Q: What does r²SCAN+rVV10 give for Ag_2 on TiN(111):NH, with NH in all sites of the next N layer (putative global minimum, unreacted with the surface) (remark: this method missed its lab check; an idealized termination)?
A: The binding energy per atom against isolated adatoms (positive if bound) is 0.71 eV, the energy to detach one atom as an isolated adatom is 1.42 eV, the energy per atom relative to the bulk metal is 1.79 eV and the binding energy per atom against free atoms (positive if bound) is 1.39 eV.

Q: What does r²SCAN+rVV10 give for the Rh_6 cluster on a 1T-PtSe2 monolayer (putative global minimum, unreacted with the surface) (remark: this method missed its lab check; rests on an intact structure that is metastable against reacting with the surface)?
A: The binding energy per atom against isolated adatoms (positive if bound) is 0.85 eV, the energy to detach one atom as an isolated adatom is 1.17 eV, the energy per atom relative to the bulk metal is 2.00 eV, the binding energy per atom against free atoms (positive if bound) is 3.79 eV, the energy to split into adsorbed clusters of 4 and 2 atoms is 1.97 eV and the energy to split into adsorbed clusters of 3 and 3 atoms is 2.34 eV.